Calculated properties

Compound & Symmetry & System & Functional & Remark & Result \\
\hline
cleavage of the Si(SH)–SH bond in gas-phase Si(SH)$_2$ & - & - & r²SCAN-D4//ωB97X-D3(BJ) & not checked against measurements & BDE(0 K) 3.48 eV \\
polar orthorhombic (Pca21) ZrO2 with Ce on 25% of the cation sites & - & stress-free, one quasi-random Zr24Ce8O64 cell, single domain, axis 1 the long one and 3 along the polarization as counted from fluorite & r²SCAN+rVV10 & not checked against measurements; the polar phase is strongly distorted & elastic constant C$_{11}$ 312 GPa; elastic constant C$_{22}$ 387 GPa; elastic constant C$_{33}$ 389 GPa; elastic constant C$_{23}$ 148 GPa; elastic constant C$_{13}$ 122 GPa; elastic constant C$_{12}$ 135 GPa \\
gaseous Sc(NH2) & - & name: amidoscandium & ωB97M-V//ωB97X-D3(BJ) & - & Sc 3d contribution to the orbital occupied by the extra electron at the optimized anion geometry 66 %; Sc 4s contribution to the orbital occupied by the extra electron at the optimized anion geometry 11 %; proportion of the added electron's orbital lying outside the occupied shells of the free atoms at the optimized anion geometry 23 %; root-mean-square orbital radius r$_{rms}$ of the excess electron (relaxed anion) 1.6 Å \\
alpha-aluminium oxide & No. 167 & substitutional Cr on the Al site, charge 0, spin 3/2, about C3 symmetry, nucleus: O with 3 Al at 1.85 to 1.99 Å and 1 Cr at 1.99 Å, 1.99 Å from the atom with the most spin, mean of 3 alike & DD-PBE0 on HSE06 geometries & - & isotropic hyperfine parameter a for ¹⁷O 1.56 MHz; electron–nuclear dipolar coupling constant T for ¹⁷O (A∥ = A$_{iso}$ + 2T) 1.06 MHz; e²qQ/h for ¹⁷O 2.47 MHz; atomic spin population (Voronoi partitioning) 0.014 electrons \\
CH adsorbed on N/Ti-terminated TiN(100) & - & - & rev-vdW-DF2 & - & d$_{min}$(C–N), adsorbate C to surface N 1.41 Å; d$_{min}$(C–Ti), adsorbate C to surface Ti 2.19 Å; intramolecular C–H bond length of the adsorbed species 1.11 Å \\
amorphous InGaZnO4 of low density (5.24 g/cm³) & - & O atom (bonded to 2 In and 2 Zn; 3.03 Å from the defect) at interstitial H (charge +1; as a hydroxyl; nearest metals Zn at 2.4 Å, Zn at 2.4 Å, In at 2.7 Å, In at 2.7 Å and In at 2.7 Å) & r2SCAN meta-GGA & not checked against measurements; a learned potential made the glass; without the cell's charged background, about 0.2 eV higher per unit of positive charge; with the core hole its sign may differ & initial-state ΔBE(O 1s) vs. the O mean in the defect-free film 0.84 eV; ΔE$_B$(O 1s, initial state) with respect to the same site in the defect-free cell 0.30 eV \\
SiH$_2$N(CH$_3$)$_2$* → N(CH$_3$)$_2$* + SiH$_2$* on the Si-terminated (10-11) surface of hexagonal MoSi$_2$ & - & - & harmonic transition-state theory on optB88-vdW//rev-vdW-DF2 & the same calculation in rev-vdW-DF2 missed its lab check on barriers; further bonds break past the saddle & log10 of the reverse rate constant in s⁻¹ at 300 °C, per site at unit coverages 9.2 \\
[SiF$_2$(OH)$_3$]⁻ anion in water & - & trigonal-bipyramidal geometry, singlet state & B3LYP-D4/C-PCM with no outer waters & - & shortest silicon–fluorine bond length 1.698 Å; d$_{max}$(Si–F) 1.755 Å; bond distance between silicon and the hydroxyl oxygen 1.681 Å \\
hydroxylated m-HfO$_2$(-111) with terminal and bridging OH coverages of 2.3 and 2.3 nm⁻² & - & surface O atom (bonded to Hf, and to Mo of the adsorbate; accepting an H bond from O; 0.1 Å above the adsorbate-free surface's top heavy atom) beside the adsorbed product of the step O-H* + MoO2Cl2 → O-MoO2Cl* + HCl, coverage = 0.76/nm2 & r²SCAN on r²SCAN+rVV10 geometries & the product may have lower forms & ground-state partial charge on O from Bader analysis -1.03 e; net Bader charge of the core-ionized oxygen atom, core-hole charge included -0.67 e \\
one O atom filling a single Rh vacancy 2.3 Å beneath the Al/Rh-terminated (110) facet of RhAl & - & relaxed O position: off-site & rev-vdW-DF2 & metastable, as the impurity lies over 1 eV lower away from the site & O height above the topmost atoms of the clean surface -2.19 Å; deviation of the oxygen atom from the regular lattice position 1.11 Å; minimum O–Al interatomic distance 2.01 Å; minimum O–Rh interatomic distance 2.15 Å; O Bader charge -1.61 e; largest host-lattice atomic displacement u$_{max}$ 0.26 Å \\
copper & No. 225 & interstitial-substitutional C-P pair (P on the Cu site), 108 atoms in the defect-free supercell & r2SCAN meta-GGA & not checked against measurements & E$_b$ of the most stable configuration found (E$_b$ > 0 for attraction) 0.304 eV \\
a-In-Zn-O (cation ratio In:Zn = 1:1) & - & O atom (bonded to 4 Zn; 3.84 Å from the defect) at interstitial H (charge +1; as a hydroxyl; nearest metals Zn at 2.5 Å, Zn at 2.6 Å, Zn at 2.6 Å, Zn at 2.7 Å and Zn at 2.7 Å) & LAK on r²SCAN geometries & such values missed their lab check; a learned potential made the glass; the structure isn't a minimum in HSE06; includes a lasting rearrangement of the glass & ¹⁷O QCC (C_Q) 0.85 MHz \\
the reaction SiHI2* → SiHI* + I* on Si-terminated MnP-type RhSi(011) (axes b < a < c) & - & - & RPBE//rev-vdW-DF2 & not checked against measurements & reaction energy for separately adsorbed reactants and products -0.16 eV \\
one Na adatom on unsupported monolayer graphene bearing a divacancy in the 555-777 configuration & - & - & rev-vdW-DF2 on r²SCAN+rVV10 geometries & not checked against measurements & barrier to cross the sheet from its landing position 9.07 eV \\
gaseous GeH3(OiPr)⁺ & - & doublet, cation of: isopropoxygermane & ωB97X-D3(BJ) & - & ZPE 3.275 eV \\
diffusion of chlorine in bulk molybdenum & - & - & r2SCAN meta-GGA & this method missed its lab check & migration barrier of the Cl interstitial or interstitialcy 0.09 eV \\
palladium difluoride & No. 61 & - & optB88-vdW//rev-vdW-DF2 & open d shells are described poorly without a U; only collinear orders in a small cell were searched & net magnetisation per formula unit 0.00 Bohr magnetons; maximum local moment m$_{max}$ 1.19 Bohr magnetons \\
Rh adatom on a free-standing GaSe monolayer containing a single top-layer Se vacancy & - & adsorption from the upper side, relaxed & r²SCAN+rVV10 & - & Bader charge on the Rh atom -0.46 e; m$_{Hirshfeld}$(Rh) 0.58 Bohr magnetons; total magnetisation 1 Bohr magnetons; nearest-neighbor Rh–Ga distance 2.37 Å \\
HfZrO4 & Pc & Fe on Hf's site, polar orthorhombic phase, Hf and Zr in alternate (001) planes, charge -1, spin 5/2, about C1 symmetry, nucleus: O with 1 Fe at 2.10 Å, 2 Zr at 2.13 to 2.29 Å and 1 Hf at 2.23 Å, 2.1 Å from the atom with the most spin & r²SCAN on HSE06 geometries & in a test radical the isotropic part was over 25% off the all-electron value & isotropic hyperfine parameter a for ¹⁷O -10.6 MHz; electron–nuclear dipolar coupling constant T for ¹⁷O (A∥ = A$_{iso}$ + 2T) -2.48 MHz \\
CH3C(CH2)CH3 adsorbed on Si-terminated Mo3Si(110) & - & - & optB88-vdW//rev-vdW-DF2 & the same calculation in rev-vdW-DF2 missed its lab check on binding energies & harmonic ΔG$_{ads}$ at 200 °C, 10 Pa 0.55 eV; harmonic ΔG$_{ads}$ at 300 °C, 10 Pa 0.78 eV; harmonic ΔG$_{ads}$ at 400 °C, 10 Pa 1.02 eV \\
NH$_3$(a) + Cl(a) → NH$_2$(a) + HCl(a) on an ε-TaN(10-11) slab terminated by N atoms & - & - & rev-vdW-DF2 & this method missed its lab check; freeing the products takes more than this barrier; only an estimate, as no saddle converged; a reactant or product has no intact minimum & E$_a$ relative to separately adsorbed reactants 2.00 eV \\
amorphous Ta$_3$N$_5$ with one added Cu atom & - & charge: +1, configurational average over supercells & PBEsol on r²SCAN geometries & not checked against measurements; a learned potential made the glass; a lower path may be missing & energy barrier to migrate 10 Å from the most stable site 1.53 eV \\
a-In-Zn-O (cation ratio In:Zn = 1:3) & - & O atom (bonded to 1 In and 3 Zn at 1.95 to 2.25 Å), defect-free quenched configuration #2 & r2SCAN meta-GGA & such values missed their lab check; a learned potential made the glass & ¹⁷O QCC (C_Q) -1.27 MHz; quadrupolar asymmetry parameter η$_Q$ 0.83 \\
IrAl & No. 221 & substitutional Ti on the Al site & r2SCAN meta-GGA & - & point-defect relaxation volume from a 216-site supercell calculation 3.5 Å^3; shortest defect–Ir distance 2.61 Å; Bader charge of the Ti defect atom 1.60 e \\